Relaxed structures from a DFT study of interstitial O at the C core of the basal 30° Shockley partial in SiC (P63mc)

They can include metastable forms and reference structures, such as a clean host or a free molecule. Learned potentials proposed many of the starting structures, and made any amorphous part.

The defect in the dipole's cell (C448OSi448, charge -1, net moment 0.9 μB), relaxed in r2SCAN:
897
Lattice="19.1785 -20.1684 -0.681 18.2296 20.1684 0.7312 0 0 12.3107" pbc="T T T"
C 15.429 -0.333 0.046
C 19.067 -2.835 0.137
Si 20.83 -2.199 0.119
C 17.26 -17.955 0.2
Si 20.819 -17.329 0.208
C 15.568 -5.37 0.249
C 20.904 -5.354 0.233
Si 19.114 -4.729 0.214
C 13.759 -2.852 0.217
C 24.439 -2.801 0.179
Si 15.515 -2.218 0.157
Si 26.213 -2.137 0.194
C 15.546 -15.43 0.291
C 20.878 -15.438 0.261
Si 19.105 -14.808 0.268
C 19.138 -12.91 0.298
C 24.495 -12.922 0.326
Si 15.583 -12.282 0.327
Si 20.922 -12.288 0.299
C 15.589 -10.394 0.321
C 20.932 -10.396 0.304
Si 17.368 -9.769 0.3
Si 22.714 -9.763 0.326
C 12.027 -7.865 0.343
C 17.362 -7.876 0.275
C 22.709 -7.861 0.316
Si 15.583 -7.253 0.286
Si 20.922 -7.245 0.279
Si 13.791 -4.738 0.283
Si 24.479 -4.698 0.274
C 13.803 -12.895 0.366
C 10.255 -10.375 0.425
C 26.287 -10.408 0.389
Si 12.033 -9.754 0.37
Si 10.252 -7.241 0.404
Si 26.287 -7.216 0.393
C 10.245 -5.348 0.41
C 26.284 -5.303 0.358
Si 28.07 -9.777 0.455
C 28.067 -7.863 0.479
Si 8.472 -4.742 0.537
Si 29.895 -4.703 0.546
C 31.671 -5.358 0.601
C 29.939 -2.805 0.606
C 8.407 -2.864 0.657
C 3.204 -2.843 0.685
Si 4.978 -2.213 0.681
Si 31.751 -2.192 0.695
Si 10.009 -1.981 0.714
C 5.052 -0.32 0.784
C 31.876 -0.298 0.843
Si 3.303 0.319 0.795
Si 35.411 0.324 0.848
Si 8.479 0.317 0.931
Si 30.142 0.347 0.914
C 3.408 2.208 0.892
C 8.787 2.145 1.046
C 30.199 2.246 1.029
Si 7 2.815 0.974
Si 33.732 2.848 0.967
C 7.069 4.698 1.018
Si 5.285 5.345 0.981
Si 28.48 2.977 1.143
Si 10.686 5.267 1.129
Si 32.014 5.379 1.073
C 10.686 7.189 1.132
Si 7.108 7.854 1.051
C 12.478 4.623 1.237
C 28.488 4.834 1.164
Si 26.71 5.428 1.241
C 26.708 7.307 1.233
Si 12.467 7.833 1.206
Si 28.487 7.916 1.173
C 12.462 9.737 1.217
Si 24.924 10.41 1.231
C 24.924 12.292 1.229
O 9.914 -0.402 1.328
C 25.001 2.256 1.313
Si 12.491 2.699 1.321
C 23.183 4.757 1.319
Si 16.074 5.339 1.32
Si 21.405 5.374 1.338
C 16.05 7.236 1.281
C 21.384 7.266 1.309
Si 17.825 7.87 1.303
Si 23.153 7.902 1.285
C 17.814 9.76 1.294
C 23.147 9.782 1.27
Si 14.244 10.378 1.263
Si 19.592 10.397 1.296
C 14.25 12.28 1.286
C 19.598 12.29 1.307
Si 12.47 12.915 1.251
Si 17.821 12.911 1.315
Si 23.152 12.915 1.278
C 17.845 14.801 1.35
C 23.165 14.798 1.316
Si 16.074 15.435 1.346
Si 25.081 0.355 1.434
C 14.332 2.165 1.397
C 19.712 2.215 1.418
Si 17.922 2.834 1.414
Si 23.228 2.868 1.367
C 17.866 4.722 1.351
Si 21.399 15.434 1.352
C 16.124 17.33 1.409
Si 17.912 17.965 1.43
C 23.351 -0.296 1.519
Si 19.82 0.32 1.521
C 17.991 19.859 1.51
C 12.689 -0.389 1.633
C 18.076 -0.324 1.554
Si 14.464 0.276 1.552
C 19.917 -17.956 1.734
Si 18.155 -17.325 1.748
C 16.41 -2.849 1.699
C 21.741 -2.823 1.681
Si 18.165 -2.212 1.663
Si 23.51 -2.181 1.681
C 18.207 -15.435 1.802
Si 16.44 -14.802 1.829
Si 21.776 -14.807 1.81
C 21.812 -12.909 1.839
Si 18.249 -12.288 1.839
C 18.259 -10.398 1.838
Si 20.039 -9.767 1.839
C 14.693 -7.873 1.835
C 20.033 -7.871 1.82
Si 18.251 -7.253 1.807
C 12.894 -5.366 1.843
C 18.233 -5.365 1.764
C 23.588 -5.336 1.815
Si 16.45 -4.74 1.77
Si 21.79 -4.719 1.766
C 27.21 -2.723 1.815
Si 12.837 -2.248 1.761
C 16.468 -12.907 1.858
Si 12.922 -12.266 1.914
Si 23.601 -12.292 1.862
C 12.924 -10.385 1.901
C 23.609 -10.395 1.874
Si 14.701 -9.764 1.862
Si 25.393 -9.764 1.918
C 9.359 -7.875 1.95
C 25.39 -7.851 1.921
Si 12.912 -7.252 1.87
Si 23.601 -7.232 1.86
Si 11.111 -4.736 1.937
Si 27.194 -4.657 1.903
Si 9.363 -9.757 1.97
Si 7.582 -7.264 2.029
Si 28.966 -7.231 2.036
C 11.069 -2.837 1.959
C 7.581 -5.39 2.065
C 28.976 -5.324 2.053
Si 5.813 -4.749 2.131
Si 29.053 -2.159 2.146
Si 32.578 -4.726 2.165
C 5.801 -2.862 2.217
C 32.627 -2.829 2.233
Si 2.33 -2.205 2.238
Si 7.544 -2.235 2.216
Si 34.425 -2.201 2.275
C 2.402 -0.311 2.318
Si 0.65 0.324 2.332
Si 27.638 0.555 2.348
C 7.582 -0.343 2.382
C 34.514 -0.307 2.376
Si 5.883 0.315 2.375
Si 32.757 0.332 2.409
C 29.273 -0.293 2.458
C 6.07 2.199 2.481
C 32.839 2.222 2.502
Si 4.305 2.841 2.455
C 4.373 4.728 2.504
Si 9.757 2.727 2.65
Si 31.09 2.866 2.57
C 9.779 4.64 2.644
C 31.121 4.756 2.617
Si 7.989 5.309 2.578
C 8.004 7.219 2.598
C 27.62 2.374 2.706
Si 29.369 5.425 2.695
C 29.375 7.305 2.704
Si 9.79 7.837 2.66
C 9.786 9.745 2.683
Si 11.568 10.381 2.747
Si 25.854 2.923 2.823
C 25.827 4.797 2.797
Si 13.383 5.293 2.783
Si 24.055 5.402 2.843
C 13.368 7.204 2.755
C 18.72 7.252 2.848
C 24.043 7.288 2.821
Si 15.147 7.85 2.807
Si 20.492 7.884 2.846
Si 25.818 7.912 2.778
C 15.139 9.746 2.808
C 20.482 9.77 2.833
C 25.814 9.789 2.761
Si 16.92 10.387 2.831
Si 22.258 10.405 2.814
C 11.569 12.29 2.775
C 16.927 12.284 2.848
C 22.262 12.293 2.82
Si 15.148 12.909 2.835
Si 20.488 12.915 2.848
C 11.583 2.106 2.878
C 22.362 2.232 2.924
Si 15.233 2.807 2.927
Si 20.582 2.848 2.943
C 15.186 4.697 2.854
C 20.528 4.737 2.888
Si 18.745 5.358 2.883
C 15.173 14.801 2.869
C 20.507 14.801 2.884
Si 18.739 15.435 2.9
C 26.059 -0.246 2.988
Si 22.456 0.337 3.038
C 17.039 2.2 2.958
C 18.781 17.328 2.96
C 15.414 -0.343 3.093
C 20.713 -0.312 3.078
Si 17.159 0.305 3.063
C 19.066 -2.836 3.215
Si 15.503 -2.229 3.221
Si 20.828 -2.2 3.198
Si 11.749 0.223 3.229
C 17.26 -17.954 3.279
Si 20.812 -17.325 3.289
C 20.874 -15.435 3.34
Si 19.102 -14.806 3.347
C 15.571 -5.378 3.325
C 20.904 -5.354 3.311
Si 19.114 -4.731 3.292
C 13.756 -2.878 3.286
C 24.456 -2.788 3.254
Si 26.242 -2.117 3.278
C 15.547 -15.429 3.368
C 13.803 -12.897 3.443
C 19.136 -12.909 3.376
C 24.495 -12.921 3.404
Si 15.583 -12.285 3.403
Si 20.921 -12.288 3.378
C 15.591 -10.399 3.396
C 20.931 -10.396 3.383
Si 12.035 -9.766 3.446
Si 17.369 -9.771 3.377
Si 22.714 -9.764 3.405
C 12.03 -7.884 3.421
C 17.365 -7.878 3.352
C 22.708 -7.863 3.395
Si 15.586 -7.261 3.363
Si 20.922 -7.245 3.358
C 26.287 -5.303 3.434
Si 13.791 -4.761 3.359
Si 24.485 -4.691 3.351
C 10.253 -10.379 3.502
C 26.287 -10.407 3.468
Si 28.071 -9.776 3.532
Si 10.248 -7.277 3.478
Si 26.288 -7.216 3.47
C 10.239 -5.409 3.482
C 28.068 -7.862 3.556
Si 8.464 -4.783 3.6
Si 29.893 -4.704 3.628
Si 10.212 -2.31 3.608
C 31.67 -5.357 3.679
C 8.449 -2.906 3.681
C 29.935 -2.806 3.696
C 3.183 -2.847 3.77
Si 4.946 -2.215 3.771
Si 31.746 -2.188 3.78
C 4.996 -0.322 3.877
C 31.857 -0.294 3.94
Si 3.271 0.323 3.884
Si 8.533 0.263 3.918
Si 35.413 0.325 3.927
Si 30.102 0.355 4.009
C 3.397 2.211 3.974
Si 7.005 2.808 4.05
Si 33.732 2.849 4.045
C 8.784 2.138 4.116
C 30.202 2.244 4.113
C 7.068 4.698 4.094
Si 5.285 5.346 4.058
Si 32.015 5.379 4.15
Si 7.107 7.857 4.13
C 10.181 -0.504 4.17
Si 28.475 2.933 4.23
C 28.484 4.81 4.246
Si 10.692 5.286 4.206
C 10.687 7.201 4.209
C 12.495 4.667 4.32
Si 26.712 5.421 4.319
C 26.708 7.302 4.311
Si 12.47 7.835 4.282
Si 28.485 7.915 4.25
C 12.464 9.739 4.294
C 23.146 9.78 4.347
Si 14.245 10.38 4.341
Si 24.923 10.406 4.308
C 24.923 12.287 4.306
Si 12.47 12.915 4.329
C 25.001 2.265 4.387
Si 12.527 2.771 4.401
Si 23.229 2.869 4.441
C 17.863 4.72 4.426
C 23.183 4.758 4.396
Si 16.071 5.336 4.394
Si 21.405 5.374 4.415
C 16.048 7.234 4.357
C 21.383 7.266 4.386
Si 17.823 7.87 4.38
Si 23.152 7.9 4.362
C 17.814 9.759 4.372
Si 19.592 10.397 4.374
C 14.25 12.282 4.364
C 19.598 12.29 4.386
Si 17.821 12.911 4.393
Si 23.15 12.91 4.358
C 17.845 14.8 4.429
C 23.158 14.79 4.397
Si 16.074 15.435 4.425
Si 21.393 15.43 4.432
Si 25.121 0.373 4.494
C 14.355 2.178 4.472
C 19.709 2.215 4.495
Si 17.918 2.831 4.489
C 16.124 17.33 4.487
Si 17.91 17.965 4.511
C 18.058 -0.323 4.627
C 23.373 -0.288 4.578
Si 14.534 0.284 4.617
Si 19.81 0.319 4.597
C 17.991 19.859 4.592
Si 18.16 -2.212 4.736
C 12.838 -0.38 4.685
C 19.916 -17.957 4.815
Si 18.154 -17.326 4.829
C 18.233 -5.366 4.842
Si 16.449 -4.741 4.846
Si 21.793 -4.718 4.842
C 16.404 -2.848 4.77
C 21.748 -2.821 4.754
Si 12.882 -2.268 4.828
Si 23.516 -2.173 4.753
C 18.207 -15.435 4.881
Si 16.44 -14.803 4.908
Si 21.779 -14.81 4.889
C 16.467 -12.908 4.937
C 21.814 -12.911 4.916
Si 18.249 -12.289 4.918
Si 23.603 -12.295 4.94
C 18.259 -10.4 4.917
Si 14.707 -9.775 4.94
Si 20.038 -9.768 4.918
C 14.707 -7.892 4.913
C 20.033 -7.872 4.898
Si 12.931 -7.287 4.947
Si 18.251 -7.254 4.885
Si 23.602 -7.232 4.936
C 12.931 -5.422 4.92
C 23.59 -5.336 4.889
C 27.201 -2.733 4.896
Si 12.923 -12.269 4.992
C 12.926 -10.391 4.98
C 23.61 -10.397 4.952
Si 25.394 -9.764 4.997
C 9.359 -7.888 5.034
C 25.391 -7.851 4.999
Si 11.155 -4.842 5
Si 27.192 -4.661 4.982
C 11.173 -3.016 4.985
Si 9.362 -9.765 5.051
Si 7.582 -7.273 5.107
Si 28.966 -7.233 5.114
C 7.581 -5.401 5.14
C 28.974 -5.328 5.132
Si 5.817 -4.753 5.204
Si 32.579 -4.728 5.242
Si 7.582 -2.248 5.245
Si 29.024 -2.148 5.225
C 5.824 -2.867 5.275
C 32.632 -2.832 5.309
Si 2.328 -2.206 5.324
Si 34.427 -2.201 5.353
C 7.588 -0.361 5.38
C 2.401 -0.312 5.415
Si 0.65 0.323 5.42
Si 5.899 0.306 5.423
C 29.161 -0.262 5.519
C 34.521 -0.307 5.453
Si 32.769 0.334 5.479
Si 4.314 2.835 5.531
C 6.081 2.189 5.554
C 32.842 2.223 5.58
Si 31.094 2.868 5.644
C 4.378 4.723 5.582
Si 9.789 2.729 5.7
C 9.791 4.643 5.714
C 31.122 4.758 5.695
Si 7.996 5.304 5.651
C 8.006 7.217 5.674
Si 9.791 7.838 5.739
C 27.591 2.377 5.779
Si 29.37 5.427 5.765
C 13.37 7.214 5.838
C 29.374 7.305 5.779
C 9.787 9.746 5.762
C 25.812 9.784 5.839
Si 11.569 10.38 5.825
C 10.238 -0.523 5.901
C 11.635 2.137 5.934
Si 25.84 2.933 5.898
C 15.188 4.702 5.936
C 25.821 4.804 5.877
Si 13.389 5.308 5.871
Si 24.051 5.404 5.921
C 18.719 7.252 5.925
C 24.04 7.288 5.899
Si 15.149 7.854 5.886
Si 20.491 7.884 5.923
Si 25.816 7.909 5.855
C 15.14 9.748 5.885
C 20.482 9.769 5.911
Si 16.921 10.388 5.909
Si 22.258 10.404 5.893
C 11.569 12.29 5.853
C 16.927 12.284 5.927
C 22.262 12.291 5.9
Si 15.149 12.908 5.913
Si 20.489 12.914 5.928
C 15.174 14.8 5.948
C 25.953 -0.284 6.044
C 17.043 2.202 6.039
C 22.366 2.232 6
Si 15.239 2.812 6.008
Si 20.584 2.848 6.019
C 20.529 4.736 5.964
Si 18.745 5.358 5.959
C 20.507 14.799 5.966
Si 18.739 15.434 5.98
C 18.779 17.328 6.043
C 20.723 -0.311 6.148
Si 22.469 0.338 6.103
Si 27.593 0.558 6.143
C 15.417 -0.338 6.191
Si 11.878 0.247 6.15
Si 17.163 0.308 6.154
C 19.075 -2.836 6.284
C 24.439 -2.801 6.334
Si 15.517 -2.225 6.3
Si 20.835 -2.199 6.27
Si 26.214 -2.137 6.35
C 17.26 -17.955 6.359
Si 20.822 -17.331 6.367
C 15.546 -15.43 6.448
C 20.88 -15.44 6.417
Si 19.106 -14.809 6.425
C 17.366 -7.88 6.432
Si 15.588 -7.263 6.441
Si 20.923 -7.246 6.435
C 15.575 -5.379 6.403
C 20.907 -5.355 6.387
Si 13.797 -4.763 6.433
Si 19.118 -4.731 6.367
Si 24.479 -4.698 6.43
C 13.773 -2.876 6.362
Si 10.254 -2.331 6.441
C 13.802 -12.897 6.523
C 19.138 -12.912 6.454
C 24.5 -12.93 6.481
Si 15.583 -12.286 6.484
Si 20.923 -12.291 6.456
C 15.592 -10.401 6.478
C 20.932 -10.398 6.461
C 26.288 -10.409 6.546
Si 12.036 -9.77 6.527
Si 17.37 -9.772 6.456
Si 22.714 -9.765 6.483
C 12.033 -7.891 6.5
C 22.71 -7.863 6.472
Si 26.287 -7.216 6.549
C 26.284 -5.303 6.514
C 10.253 -10.381 6.583
Si 28.071 -9.777 6.611
C 28.068 -7.863 6.635
Si 10.251 -7.287 6.564
C 10.247 -5.424 6.56
Si 8.478 -4.786 6.663
Si 29.895 -4.703 6.701
C 8.488 -2.91 6.717
C 31.67 -5.358 6.757
C 3.208 -2.845 6.846
C 29.938 -2.805 6.761
Si 4.985 -2.218 6.841
Si 8.665 0.238 6.803
Si 31.75 -2.192 6.851
C 5.058 -0.327 6.958
C 31.876 -0.298 6.999
Si 3.309 0.316 6.968
Si 35.41 0.324 7.009
Si 30.141 0.347 7.07
C 3.412 2.204 7.051
Si 7.041 2.782 7.114
Si 33.732 2.848 7.124
Si 5.296 5.333 7.134
C 8.843 2.106 7.165
C 30.199 2.246 7.184
C 7.085 4.679 7.167
Si 32.014 5.378 7.229
Si 7.11 7.853 7.207
Si 28.48 2.977 7.299
C 28.488 4.834 7.32
Si 10.693 5.28 7.286
C 10.687 7.197 7.288
Si 28.486 7.912 7.33
C 12.495 4.665 7.406
Si 26.709 5.426 7.397
C 16.049 7.238 7.436
C 26.706 7.305 7.389
Si 12.469 7.836 7.364
Si 23.152 7.9 7.441
C 12.463 9.739 7.374
C 17.814 9.76 7.45
C 23.147 9.779 7.426
Si 14.245 10.379 7.419
Si 24.924 10.405 7.387
C 14.25 12.281 7.441
C 24.926 12.286 7.387
Si 12.47 12.915 7.407
Si 23.153 12.911 7.437
C 25.001 2.256 7.469
Si 12.528 2.767 7.483
Si 23.227 2.868 7.522
C 17.866 4.724 7.504
C 23.182 4.756 7.475
Si 16.074 5.342 7.473
Si 21.404 5.374 7.493
C 21.382 7.266 7.464
Si 17.825 7.871 7.458
Si 19.592 10.397 7.452
C 19.598 12.29 7.465
Si 17.821 12.911 7.472
C 17.845 14.8 7.508
C 23.167 14.793 7.476
Si 16.074 15.434 7.504
Si 21.401 15.432 7.51
Si 25.081 0.355 7.589
C 14.352 2.18 7.555
C 19.715 2.217 7.571
Si 17.925 2.836 7.566
C 16.122 17.33 7.568
Si 17.91 17.964 7.592
C 18.087 -0.322 7.696
C 23.351 -0.296 7.673
Si 14.491 0.289 7.704
Si 19.827 0.322 7.67
C 17.988 19.858 7.677
C 16.438 -2.85 7.832
C 21.741 -2.823 7.836
Si 18.182 -2.21 7.806
Si 23.51 -2.181 7.836
C 12.72 -0.373 7.762
C 19.923 -17.959 7.891
Si 18.159 -17.327 7.905
C 18.239 -5.367 7.919
Si 16.459 -4.741 7.921
Si 21.791 -4.719 7.921
Si 12.874 -2.251 7.881
C 18.209 -15.437 7.958
Si 16.442 -14.804 7.986
Si 21.788 -14.817 7.965
C 16.468 -12.908 8.016
C 21.818 -12.917 7.994
Si 18.25 -12.29 7.996
Si 23.605 -12.299 8.017
C 18.26 -10.401 7.995
C 23.61 -10.4 8.029
Si 14.703 -9.769 8.018
Si 20.039 -9.769 7.995
C 14.699 -7.881 7.991
C 20.035 -7.873 7.976
Si 12.92 -7.267 8.023
Si 18.253 -7.255 7.963
Si 23.601 -7.233 8.015
C 12.911 -5.388 7.993
C 23.588 -5.336 7.97
C 11.118 -2.882 7.976
C 27.209 -2.723 7.97
Si 12.922 -12.268 8.072
C 12.925 -10.389 8.061
Si 9.365 -9.759 8.134
Si 25.394 -9.766 8.074
C 9.365 -7.878 8.123
C 25.39 -7.852 8.077
Si 11.135 -4.775 8.06
Si 27.194 -4.657 8.059
Si 7.588 -7.268 8.186
Si 28.966 -7.231 8.192
C 7.597 -5.396 8.216
C 28.976 -5.324 8.208
Si 5.835 -4.747 8.28
Si 32.577 -4.727 8.321
C 5.874 -2.856 8.348
Si 7.66 -2.257 8.305
Si 29.052 -2.159 8.301
C 32.626 -2.829 8.389
Si 2.342 -2.206 8.398
Si 34.423 -2.201 8.432
C 7.831 -0.371 8.423
C 2.419 -0.314 8.487
C 34.511 -0.307 8.534
Si 0.661 0.321 8.495
Si 6.033 0.289 8.478
Si 27.638 0.555 8.503
C 29.273 -0.293 8.613
Si 32.756 0.332 8.566
C 6.122 2.173 8.624
Si 4.338 2.819 8.604
C 32.838 2.221 8.658
Si 31.089 2.866 8.726
C 4.39 4.711 8.658
Si 7.999 5.295 8.729
Si 9.785 2.704 8.781
C 9.79 4.624 8.792
C 31.121 4.756 8.774
C 8.007 7.21 8.752
Si 9.791 7.833 8.818
C 9.787 9.742 8.84
C 27.62 2.374 8.862
Si 29.368 5.425 8.852
C 13.37 7.208 8.92
C 29.374 7.304 8.861
Si 25.817 7.912 8.935
C 25.815 9.789 8.919
Si 11.568 10.38 8.904
C 11.568 12.289 8.931
C 11.615 2.096 9.012
Si 25.854 2.923 8.979
C 15.191 4.706 9.013
C 20.528 4.737 9.044
C 25.827 4.797 8.953
Si 13.387 5.301 8.954
Si 18.745 5.358 9.038
Si 24.055 5.401 8.999
C 18.719 7.252 9.003
C 24.043 7.288 8.977
Si 15.149 7.852 8.966
Si 20.492 7.884 9.001
C 15.139 9.747 8.964
C 20.483 9.77 8.989
Si 16.92 10.387 8.987
Si 22.259 10.406 8.971
C 16.926 12.284 9.004
C 22.264 12.294 8.978
Si 15.148 12.908 8.991
Si 20.49 12.915 9.005
C 15.172 14.801 9.026
C 20.511 14.801 9.043
C 26.058 -0.246 9.143
C 17.051 2.207 9.114
C 22.362 2.232 9.08
Si 15.246 2.821 9.085
Si 20.583 2.849 9.099
Si 18.743 15.435 9.057
C 18.789 17.329 9.119
C 15.461 -0.333 9.23
C 20.713 -0.31 9.233
Si 17.189 0.313 9.209
Si 22.457 0.337 9.193
Si 15.556 -2.22 9.349
Si 11.874 0.214 9.345
C 17.261 -17.955 9.434
Si 20.829 -17.335 9.441
Si 19.115 -4.73 9.447
C 13.837 -2.88 9.376
C 19.067 -2.835 9.37
C 24.455 -2.788 9.41
Si 20.829 -2.199 9.353
Si 26.241 -2.117 9.433
C 15.547 -15.43 9.524
C 20.883 -15.443 9.494
Si 19.109 -14.811 9.502
C 19.14 -12.913 9.531
Si 20.924 -12.291 9.532
C 20.932 -10.398 9.538
Si 17.37 -9.771 9.533
C 17.366 -7.879 9.508
C 22.708 -7.864 9.55
Si 15.588 -7.26 9.518
Si 20.922 -7.245 9.513
C 15.579 -5.38 9.478
C 20.905 -5.354 9.467
Si 13.806 -4.754 9.5
Si 24.485 -4.691 9.507
Si 10.259 -2.369 9.53
C 13.804 -12.896 9.601
C 24.5 -12.93 9.559
Si 15.583 -12.283 9.561
C 15.59 -10.396 9.555
C 26.288 -10.411 9.623
Si 12.035 -9.758 9.605
Si 22.714 -9.765 9.56
C 12.033 -7.873 9.579
Si 10.261 -7.247 9.645
Si 26.287 -7.216 9.625
C 26.286 -5.303 9.589
C 10.256 -10.375 9.662
Si 28.071 -9.778 9.688
C 28.068 -7.864 9.712
C 10.265 -5.359 9.653
C 31.669 -5.358 9.835
Si 8.477 -4.779 9.754
Si 29.893 -4.704 9.784
C 8.499 -2.914 9.827
C 3.222 -2.84 9.918
C 29.934 -2.807 9.851
Si 5.007 -2.216 9.91
Si 31.745 -2.188 9.935
C 5.114 -0.325 10.007
Si 3.339 0.314 10.027
C 10.322 -0.623 10.119
C 31.855 -0.294 10.096
Si 8.676 0.226 10.069
Si 35.413 0.324 10.082
C 3.424 2.201 10.124
Si 30.1 0.355 10.165
Si 7.039 2.784 10.197
Si 33.733 2.849 10.2
C 7.083 4.679 10.247
Si 5.297 5.333 10.213
C 8.826 2.107 10.258
C 30.201 2.244 10.268
Si 32.015 5.379 10.306
Si 7.11 7.85 10.284
Si 28.474 2.934 10.386
C 28.484 4.81 10.402
Si 10.69 5.264 10.366
C 10.687 7.187 10.366
Si 12.467 7.832 10.443
Si 28.486 7.918 10.408
C 25.001 2.265 10.543
C 12.49 4.638 10.486
Si 26.712 5.422 10.475
C 16.049 7.235 10.515
C 21.384 7.267 10.542
C 26.709 7.304 10.467
Si 17.824 7.87 10.536
Si 23.153 7.902 10.518
C 12.462 9.737 10.452
C 17.814 9.759 10.528
C 23.149 9.782 10.503
Si 14.244 10.378 10.497
Si 19.592 10.397 10.53
Si 24.925 10.411 10.466
C 14.249 12.28 10.519
C 19.598 12.29 10.541
C 24.928 12.295 10.466
Si 12.47 12.915 10.485
Si 17.821 12.911 10.549
Si 23.155 12.916 10.513
Si 25.119 0.372 10.65
C 14.371 2.193 10.63
Si 12.518 2.727 10.564
Si 17.922 2.834 10.648
Si 23.228 2.869 10.598
C 17.865 4.723 10.585
C 23.183 4.758 10.552
Si 16.073 5.339 10.555
Si 21.405 5.375 10.571
C 17.846 14.8 10.584
C 23.173 14.8 10.55
Si 16.075 15.434 10.58
Si 21.407 15.435 10.586
C 16.125 17.33 10.642
C 23.371 -0.288 10.735
C 19.712 2.216 10.652
Si 17.913 17.965 10.665
C 17.992 19.858 10.747
C 12.968 -0.364 10.775
C 18.065 -0.32 10.786
Si 14.614 0.314 10.76
Si 19.814 0.321 10.755
C 16.406 -2.843 10.928
C 21.744 -2.82 10.912
Si 13.018 -2.241 10.897
Si 18.164 -2.209 10.895
Si 23.514 -2.173 10.909
C 19.923 -17.959 10.965
Si 18.159 -17.327 10.981
C 18.209 -15.437 11.035
Si 21.783 -14.813 11.043
Si 18.25 -7.252 11.041
C 18.232 -5.364 10.998
C 23.589 -5.336 11.045
Si 16.449 -4.737 11.002
Si 21.792 -4.717 10.998
C 11.295 -2.811 10.961
Si 16.441 -14.803 11.063
C 16.468 -12.907 11.093
C 21.816 -12.914 11.072
Si 12.923 -12.264 11.148
Si 18.25 -12.289 11.073
Si 23.603 -12.296 11.093
C 12.925 -10.383 11.137
C 18.259 -10.399 11.073
C 23.61 -10.397 11.106
Si 14.701 -9.762 11.096
Si 20.039 -9.768 11.072
C 14.695 -7.872 11.068
C 20.033 -7.871 11.053
Si 12.918 -7.244 11.102
Si 23.601 -7.232 11.091
C 12.91 -5.358 11.074
Si 27.191 -4.661 11.137
C 27.2 -2.733 11.051
Si 25.394 -9.765 11.151
Si 9.366 -9.75 11.208
C 9.365 -7.863 11.192
C 25.39 -7.851 11.154
Si 11.146 -4.689 11.183
Si 7.587 -7.255 11.268
Si 28.965 -7.232 11.269
C 7.594 -5.376 11.307
C 28.974 -5.328 11.287
Si 5.83 -4.739 11.361
Si 32.579 -4.728 11.397
C 5.862 -2.85 11.432
Si 7.642 -2.233 11.413
Si 29.023 -2.148 11.38
C 32.632 -2.832 11.464
Si 2.343 -2.205 11.468
Si 34.427 -2.201 11.507
C 10.712 -1.383 11.487
C 2.425 -0.312 11.547
C 7.739 -0.343 11.591
C 34.519 -0.307 11.606
Si 0.663 0.321 11.563
Si 5.979 0.301 11.586
Si 32.769 0.334 11.633
C 29.161 -0.262 11.674
C 6.101 2.186 11.708
C 32.842 2.223 11.734
Si 4.326 2.828 11.684
C 4.383 4.718 11.736
Si 31.093 2.868 11.799
C 31.122 4.758 11.85
Si 7.996 5.294 11.808
C 8.007 7.209 11.83
C 27.591 2.377 11.934
Si 9.765 2.685 11.863
C 9.787 4.612 11.875
Si 29.37 5.428 11.92
C 29.376 7.307 11.935
Si 9.79 7.832 11.895
C 9.786 9.742 11.917
C 25.821 4.804 12.033
Si 13.382 5.291 12.03
C 13.368 7.202 11.995
Si 15.147 7.849 12.043
Si 25.818 7.915 12.011
C 15.138 9.745 12.041
C 25.817 9.792 11.995
Si 11.567 10.379 11.981
Si 22.259 10.407 12.047
C 11.568 12.289 12.008
C 11.573 1.992 12.077
Si 25.839 2.934 12.054
C 15.187 4.702 12.097
C 20.529 4.737 12.121
Si 18.746 5.358 12.116
Si 24.052 5.406 12.076
C 18.72 7.252 12.081
C 24.042 7.291 12.055
Si 20.492 7.885 12.079
C 20.483 9.77 12.066
Si 16.92 10.386 12.064
C 16.926 12.283 12.081
C 22.263 12.295 12.053
Si 15.148 12.908 12.068
Si 20.489 12.916 12.081
C 15.174 14.8 12.102
C 20.511 14.803 12.117
Si 18.742 15.436 12.132
C 25.952 -0.284 12.199
Si 11.9 0.037 12.239
C 17.043 2.203 12.198
C 22.365 2.232 12.157
Si 15.237 2.815 12.172
Si 20.584 2.848 12.177
C 18.789 17.33 12.193
C 20.72 -0.311 12.308
Si 17.17 0.309 12.319
Si 22.468 0.337 12.261
Si 27.593 0.558 12.298
